Simulation summary

formula, symmetry, functional, magnetic moment per atom [μB/atom]
SnSiMn6Ge4, P6/mmm, PBEsol, 0.91